DFT results

Y₂CoZn [Fm3̄m, cubic], Ni replacing Co, 1 out of 8 by r2SCAN => length of lattice vector a 6.882 Å, mean dopant-site bond length (CN = 8) 2.997 Å, relative change in volume per atom 0.312 %
Ag₅Sn [Cmmm, orthorhombic], (100)-oriented surface, film thickness 8.4 Å by LDA (remark: doubtful: it includes the strain energy of another functional's geometry) => specific surface energy 1.10 J m⁻²
ZrTaSi [P4/nmm, tetragonal], (100)-oriented surface, film thickness 3.8 Å by vdW-DF3-opt2 (remark: doubtful: it includes the strain energy of another functional's geometry) => specific surface energy 2.54 J m⁻²
B₅N₃P₂ [Imm2, orthorhombic], Zn replacing B (next to 4 N), 1 out of 35 by PBEsol => ΔE_sub 1.06 eV
Sc2GaAl2N5 [Imm2], neutral Ga vacancy, 50-atom cell, from the pure elements by PBEsol => formation energy E_f 7.46 eV
TiNbO4 [Pmma] by TASK => electronic DOS in a window of about ±0.4 eV centered on the Fermi energy 0.285 states/eV per atom, spin polarization near the Fermi level 91.81 %, maximum site-projected spin moment 0.613 Bohr magnetons
Sr3Fe2SnO9 [P-3m1] by PBEsol => transverse acoustic velocity vT in polycrystalline form 3.755 km s⁻¹, θD from elastic constants 544.6 K
TaMoSi2C4 [P3m1] by TM => electronic DOS in a window of about ±0.2 eV centered on the Fermi energy 0.406 states/eV per atom
Ti₆Sn₂O [Fm3̄m, cubic], (111)-oriented surface, film thickness 9.5 Å by HSE06 (remark: doubtful: it includes the strain energy of another functional's geometry) => specific surface energy 1.70 J m⁻²
silica (SiO₂) [P1, triclinic], Nb replacing Si (site 2 of 4), doped with 25% niobium by LDA (remark: doubtful: differences from other cells or methods may come from unequal k-meshes, smearings or other settings) => maximum site-projected spin moment 0.746 Bohr magnetons
V₁₁Ru [Immm, orthorhombic] by PET-MAD-S 1.6 (machine-learned potential) => Voigt–Reuss–Hill shear modulus 41.46 GPa, Young's modulus E in the Hill approximation 113.5 GPa, VRH Poisson's ratio 0.369, polycrystalline longitudinal elastic wave velocity vl 5.402 km s⁻¹, transverse acoustic velocity vT in polycrystalline form 2.461 km s⁻¹, θD from elastic constants 348.0 K
Nb₄O₅ [P4₂/nmc, tetragonal], (001)-oriented surface, film thickness 7.2 Å by HSE06 (remark: doubtful) => WF 4.15 eV